Simulation summary

According to rev-vdW-DF2, SiH3SiHSiH3 adsorbed on Si-terminated TaSi2(10-12) precovered with 7.9 CH3O per nm² (1.53 nm² cell) (remark: the surface itself rearranges; the layer rearranges into a lower form than its reference; the layer has a lower arrangement that the search missed; the search may have missed a lower arrangement of the layer; may include a further rebuilding of the surface) has a shortest bond from adsorbate Si to surface Si of 2.33 Å, a closest Si(ads)–Ta(surf) contact of 2.54 Å, a closest H(ads)–Ta(surf) contact of 1.91 Å, a maximum Si-H bond length within the adsorbate of 1.71 Å and a longest Si-Si bond length in the adsorbate of 2.62 Å. According to rev-vdW-DF2, SiH3 on the Si-terminated (110) surface of Mo3Si precovered with 17.0 O/nm² (1.35 nm² surface supercell) (remark: the surface itself rearranges; the layer rearranges into a lower form than its reference; the layer has a lower arrangement that the search missed; the search may have missed a lower arrangement of the layer; may include a further rebuilding of the surface) has a shortest bond from adsorbate Si to surface Si of 2.33 Å and an intramolecular Si–H bond length of the adsorbed species of 1.49 Å. At the rev-vdW-DF2 level, SiH2I on the Si-terminated (10-12) surface of NbSi2 precovered with 5.2 I/nm² (1.53 nm² surface supercell) (remark: the surface itself rearranges; an adsorbed state may be short-lived) shows a shortest bond from adsorbate Si to surface Si of 2.36 Å, a maximum Si-H bond length within the adsorbate of 1.50 Å and an intramolecular Si–I bond length of the adsorbed species of 2.48 Å. According to rev-vdW-DF2, SiH3 adsorbed on Ni/Si-terminated NiSi(111) precovered with 1.9 (EtCp) per nm² (1.54 nm² surface supercell) has a shortest bond from adsorbate Si to surface Si of 2.35 Å and an intramolecular Si–H bond length of the adsorbed species of 1.50 Å. According to rev-vdW-DF2, SiH3SiH2 adsorbate on CoSi2(111) (Si termination) precovered with acetylacetonate at 3.4 nm⁻² (1.49 nm² cell, acac: acetylacetonate) (remark: the surface itself rearranges; the layer has a lower arrangement that the search missed) has a shortest bond from adsorbate Si to surface Si of 2.35 Å, a maximum Si-H bond length within the adsorbate of 1.52 Å and a length of the Si–Si bond in the adsorbed state of 2.35 Å. According to rev-vdW-DF2, adsorbed SiH3SiH2SiH2 on Sc–Si-terminated ScSi(010) (lattice constants ordered c < a < b) (remark: an adsorbate has partly split) has a shortest bond from adsorbate Si to surface Si of 2.38 Å and a longest Si-Si bond length in the adsorbate of 2.90 Å.